optB88-vdW//rev-vdW-DF2 predicts that the reaction MoCp(CO)2(NO)* + O* → Mo(cyclo[CCHCHCHCH])(CO)2(NO)* + OH* on Mo(321) precovered with 10.8 O per nm² (1.67 nm² cell) (remark: the same calculation in rev-vdW-DF2 missed its lab check on clean surfaces' barriers) has a reaction barrier referenced to the separately adsorbed reactants of 2.85 eV.

optB88-vdW//rev-vdW-DF2 gives the reaction NH3* + O* → NH2* + OH* on Al-terminated D023-ZrAl3(110) (remark: the same calculation in rev-vdW-DF2 missed its lab check; the barrier may be too low, as DFT didn't follow the whole path) a reaction barrier referenced to the separately adsorbed reactants of 0.78 eV.

r2SCAN+rVV10//rev-vdW-DF2 gives the conversion of adsorbed CHCHCHCCHCH and adsorbed oxygen into adsorbed CHCHCCHCCH and adsorbed OH on Rh(100) (remark: the same calculation in rev-vdW-DF2 missed its lab check) a reaction barrier referenced to the separately adsorbed reactants of 1.71 eV.

optB88-vdW//rev-vdW-DF2 predicts that the reaction Ru(tmm)(CO)3* + O* → Ru(CO)3* + CH2C(CH2)CH2O* on Ru(10-11) (tmm: trimethylenemethane) (remark: the same calculation in rev-vdW-DF2 missed its lab check; only an estimate, as no saddle converged) has a reaction barrier referenced to the separately adsorbed reactants of 1.66 eV.

rev-vdW-DF2 gives the reaction Ni(Cp)* + H* → Ni* + CpH* on Al-terminated Ni2Al3(10-11) (remark: this method missed its lab check; the saddle is only one stage's, and another may be higher; DFT didn't follow the whole path) a reaction barrier referenced to the separately adsorbed reactants of 2.28 eV.

optB88-vdW//rev-vdW-DF2 predicts that the reaction Ir(cod)(Cp)* + O* → Ir(cyclo[CCHCHCHCH])(cod)* + OH* on Ir(211) precovered with 7.7 O per nm² (1.82 nm² cell, cod: 1,5-cyclooctadiene) (remark: the same calculation in rev-vdW-DF2 missed its lab check on clean surfaces' barriers; the barrier may be too low, as DFT didn't follow the whole path) has a reaction barrier referenced to the separately adsorbed reactants of 0.77 eV.

r2SCAN+rVV10//rev-vdW-DF2 gives the reaction Mo(N(CH3)2)4* + H* → Mo(N(CH3)2)3* + HN(CH3)2* on Si-terminated tetragonal MoSi2(112) precovered with 4.8 H per nm² (1.65 nm² cell) (remark: the same calculation in rev-vdW-DF2 missed its lab check on clean surfaces' barriers; the barrier may be too low, as DFT didn't follow the whole path; DFT didn't follow the whole path) a reaction barrier referenced to the separately adsorbed reactants of 1.48 eV.

optB88-vdW//rev-vdW-DF2 predicts that the reaction TaCp(NH)* + H* → Ta(NH)* + CpH* on N-terminated ε-TaN(10-11) (remark: the same calculation in rev-vdW-DF2 missed its lab check; the saddle has no imaginary mode on a rigid slab; the surface itself rearranges; the saddle is only one stage's, and another may be higher; DFT didn't follow the whole path; the saddle is mainly another motion than the bond's breaking) has a reaction barrier referenced to the separately adsorbed reactants of 3.66 eV.

optB88-vdW//rev-vdW-DF2 gives Ti(CH<sub>3</sub>)Cl<sub>3</sub>* + H* → Ti(CH<sub>3</sub>)Cl<sub>2</sub>* + HCl* on Si/Ti-terminated C54-type TiSi<sub>2</sub>(131) (a < b < c setting) (remark: the same calculation in rev-vdW-DF2 missed its lab check; the path's real top is probably higher; probably too high; only an estimate, as no saddle converged; a reactant or product has no intact minimum) a reaction barrier referenced to the separately adsorbed reactants of 2.27 eV.

optB88-vdW//rev-vdW-DF2 predicts that the reaction Hf(MeCp)2N* + H* → Hf(MeCp)N* + MeCpH* on Hf/N-terminated HfN(100) (MeCpH: 1-methylcyclopentadiene) (remark: the same calculation in rev-vdW-DF2 missed its lab check; an adsorbate's ring lies on the surface, and has nearly left its metal; the saddle is only one stage's, and another may be higher; the barrier may be far too high, as the path may not begin at the reactant's lowest pose; DFT didn't follow the whole path) has a reaction barrier referenced to the separately adsorbed reactants of 1.82 eV.